Simulation summary

r²SCAN gives CaGa2Ge2O8 (P21/c) a net magnetic moment μ of 0.00 Bohr magnetons per atom.

r2SCAN+rVV10 predicts that Pb2P2S6 (P21/c) has a net magnetic moment μ of 0.00 Bohr magnetons per atom.

r2SCAN+rVV10 gives Cs2SeBr2Cl4 (I4/mmm) a net magnetic moment μ of 0.00 Bohr magnetons per atom.

r2SCAN+rVV10 predicts that cadmium diphosphide (CdP2) (I4_122) has a net magnetic moment μ of 0.00 Bohr magnetons per atom.

r²SCAN predicts that LiPbAs (P63mc) has a net magnetic moment μ of 0.00 Bohr magnetons per atom.

r²SCAN predicts that LaPt2Hg2 (I4/mmm) has a net magnetic moment μ of 0.00 Bohr magnetons per atom.

r2SCAN+rVV10 gives mercurous sulfate (Hg2SO4) (P2/c) a net magnetic moment μ of 0.00 Bohr magnetons per atom.

r²SCAN gives Sr2ScO2(AsO4) (Cmc2_1) a net magnetic moment μ of 0.00 Bohr magnetons per atom.

r²SCAN predicts that Y3Ni (Pnma) has a net magnetic moment μ of 0.18 Bohr magnetons per atom.

r2SCAN+rVV10 gives KYHgTe3 (Cmcm) a net magnetic moment μ of 0.00 Bohr magnetons per atom.

r²SCAN predicts that LiYPb (P-6m2) has a net magnetic moment μ of 0.00 Bohr magnetons per atom.

r2SCAN+rVV10 predicts that ZrCuSiP (P4/nmm) has a net magnetic moment μ of 0.00 Bohr magnetons per atom.